First-principles data

Compound & Symmetry & Case & Method & Remark & Defect formation energy at the valence band maximum (q = +2) [eV] & Defect formation energy at the valence band maximum (q = 0) [eV] & Defect formation energy at the valence band maximum (q = -2) [eV] \\
\hline
Au$_3$SbS$_3$ & R3c & O-for-S substitution, in the growth that favours it most & r²SCAN with HSE06 band edges & further charges may be stable & 2.19 & 1.35 & 5.29 \\